{"formula": "Ti₃MoW₂Ge₂Si", "sg": "Amm2, no. 38", "xc": "LDA", "average volume per atom [Å^3/atom]": 14.9}